With SevenNet-l3i5 (machine-learned potential), we obtain for a neutral hydrogen interstitial (H_i) in PbSnSe2 in P4/nmm (32-atom cell, chemical potentials of the pure elements) a formation energy E_f of 0.8 eV.
Calculations on In2Ga2Se3Te in Pm with PBE+D3(BJ) yield an incompressibility of 27 GPa.
With PBEsol, we obtain for Hf4NbC3N2 in Imm2 a min. optical phonon freq. at Γ (imag. as negative) of 98.08 cm⁻¹.
With SevenNet-0 (machine-learned potential), we obtain for Al2InGaO6 in R3 an incompressibility of 189 GPa.
With SevenNet-l3i5 (machine-learned potential), we obtain for Cs4Ag3AuO4 in Fmm2 a polycrystalline transverse sound velocity of 1.265 km s⁻¹ and a Debye temperature Θ_D from the average sound velocity of 138.0 K.
Calculations on the (110) surface of rock-salt KCl in Fm-3m (6.6 Å film) with PBEsol yield a calculated minimum direct energy gap of 4.211 eV. As measured, bulk KCl (NaCl type, Fm-3m) has a band gap of 8.5 eV.
With PBE+rVV10L, we obtain for a neutral Zr vacancy in SrZrAs2 in R-3m (28-atom cell) a DOS within ~0.4 eV of E_F of 0.416 states/eV per atom.
Calculations on a sheet of Janus SnSSe (N = 4 layers) with r2SCAN+D3(BJ) (remark: doubtful) yield an electron affinity (EA) of 5.1 eV.